compound	symmetry	case	method	remark	result
AuZr₃	Pm-3n	keeping the Ti₃Au lattice	r2SCAN	-	mean NN distance 2.617 Å; average nearest-neighbor distance at the 14-coordinate Zr site 2.954 Å
Cd3Sn3S2Se4	P-3m1	-	PBEsol	-	mean atomic volume 23.3 Å³/atom
C₃Si₅Ge₈	R3m	-	PET-OMAD-S (machine-learned potential)	-	enthalpy of formation 0.40 eV/atom
Si₃Ge₂Sn	I-4m2	-	r²SCAN+rVV10	-	mean atomic volume 22.9 Å³/atom
Y4Hf3ZrP4	C2/m	-	MS-PBEl	doubtful: it includes the strain energy of another functional's geometry	enthalpy of formation -1.05 eV/atom
ordered InSe₀.₂₅S₀.₇₅	Pm	-	rVV10	-	polycrystalline shear modulus in the Voigt-Reuss-Hill approximation 14.19 GPa; E_Hill 36.81 GPa; ω_max(Γ) of the simulation cell 284.3 cm⁻¹; alloy formation enthalpy from the R-3m parent compounds InS and InSe 3.170 meV atom⁻¹; polycrystalline Poisson's ratio ν (Hill average) 0.297
SnZn₂SiAs₄	I-42m	(001)-plane biaxial strain: -1.6%	r2SCAN	without LO-TO splitting	top zone-centre optical mode 419 cm⁻¹
Mo3In	P4/mmm	-	PET-MAD-S 1.6 (machine-learned potential)	doubtful: it relaxed to a cell whose proportions differ from the given one's by over 8%	polycrystalline shear modulus in the Voigt-Reuss-Hill approximation 60.14 GPa; E_Hill 161.3 GPa; elastic stiffness c11 246.7 GPa; elastic stiffness c12 120.5 GPa; elastic stiffness c13 145.9 GPa; elastic stiffness c33 203.8 GPa
α-ditantalum carbide	P-3m1	+1.2% shear deformation between [11-20] and [1-100]	HSE06	-	electronic density of states near the Fermi level (within about 0.2 eV) 0.207 states/eV per atom; total energy per atom referenced to zero strain 0.797 meV atom⁻¹; σ_shear 1.741 GPa
CaBi2O6	P-31m	-	TASK	-	calculated E_gap 2.10 eV
MoTiCN	Pmm2	-	PBEsol	without LO-TO splitting	top zone-centre optical mode 669 cm⁻¹
AuYSSe	Cmm2	-	LDA+U	-	calculated E_gap 0.26 eV